Calculated properties

Within r²SCAN+D3(BJ)-ATM, antimony-site tellurium (Te_{Sb}) (site 1 of 7) in Al3Ga4Sb7 [Cm, no. 8] (1 in every 21 substituted) (remark: doubtful: it includes the strain energy of another functional's geometry) is found to have a substitution energy E_sub of 0.42 eV.

Tin-site aluminum (Al_{Sn}) (6-fold site) in Co3S2Sn2 [R-3m, no. 166] (1 in every 8 substituted) was studied in MACE-MPA-0 (machine-learned potential), where its substitution energy E_sub equals -0.13 eV.